First-principles data

nitrogen on the oxygen site near the interface of a-Al2O3 on a-In3GaZn2O8, in the amorphous In3GaZn2O8, 2.4 Å away from interface 1 by r2SCAN (remark: one site in one model; a metastable level in HSE06; the glass itself may hold the carrier; includes a wider rearrangement of the stack; the same calculation in HSE06 missed its lab check) → thermodynamic charge-state transition energy (+4/+3) measured from the valence band top of amorphous In3GaZn2O8 0.86 eV, thermodynamic charge-state transition energy (+3/+2) measured from the valence band top of amorphous In3GaZn2O8 1.07 eV, thermodynamic charge-state transition energy (+1/0) measured from the valence band top of amorphous In3GaZn2O8 0.38 eV